Ba2Nb2O7 in C2/m, -1.5% axial strain in the [010] direction / DFT-PBEsol / lowest optical-branch frequency at the BZ center (negative for an imaginary mode): 58.91 cm⁻¹ / average ε∞: 3.353 / direction-averaged n(0): 1.831
Sc2GaC in R3m, fixed Ti2GaC cell / DFT-HSE06 / electronic DOS in a window of about ±0.2 eV centered on the Fermi energy: 0.393 states/eV per atom / Fermi-surface average of vF: 4.151 10⁵ m/s
Ag2ZnGa in Cmmm / DFT-r2SCAN / lowest optical-branch frequency at the BZ center (negative for an imaginary mode): -35.43 cm⁻¹
TiVW in P4/nmm / BLYP / electronic DOS in a window of about ±0.2 eV centered on the Fermi energy: 1.491 states/eV per atom
GaAl2N3 in P4/nmm, (110) in-plane biaxial strain of +1.2% / DFT-r2SCAN / cell parameter a: 2.902 Å / cell parameter along the c axis: 12.48 Å / ρ: 5.238 g cm⁻³ / average nearest-neighbor distance: 2.020 Å / d_min(Al–first shell): 2.012 Å / distance from Al to its farthest first-shell neighbor: 2.093 Å
Pb3S2Se in P-3m1 / DFT (LDA) / volume per atom: 26.3 A^3/atom
BaTiN2 in I-42d, at 10 GPa / DFT-PBEsol / lowest optical-branch frequency at the BZ center (negative for an imaginary mode): 83.06 cm⁻¹ / average ε∞: 8.147 / direction-averaged n(0): 2.854 / double refraction (ne − no): -0.240
brownmillerite Sr2In2O5 in Ima2, -1.6% uniaxial strain along [100] / r2SCAN+D3(BJ)+SOC / calculated band gap: 1.54 eV
ScPt in Pm-3m, on the lattice of ScNi / DFT-PBEsol / average nearest-neighbor distance: 2.705 Å / ⟨d⟩ from the Pt site to its 8 NNs: 2.705 Å
BaCdH2O2F2 in Pm / r2SCAN+D3(BJ)-ATM / ΔHf: -2.19 eV/atom
Cd2HgZnS4 in P-4m2 / PET-MAD-S 1.6 (machine-learned potential) / lowest optical-branch frequency at the BZ center (negative for an imaginary mode): 23.41 cm⁻¹ / orientation-averaged phonon thermal conductivity at 300 K: 1.313 W m⁻¹ K⁻¹ / lattice thermal conductivity κ⊥ (normal to c) at 300 K: 1.630 W m⁻¹ K⁻¹ / lattice thermal conductivity in the c direction at 300 K: 0.679 W m⁻¹ K⁻¹ / mean phonon thermal conductivity κph at 300 K, excluding phonon-isotope scattering: 1.339 W m⁻¹ K⁻¹
Sn5Si3 in Amm2 / DFT-HSE06 / ΔHf: 0.15 eV/atom